Calculated properties

BiNiO3 (P-1) / r2SCAN+U / E_f: -1.19 eV atom⁻¹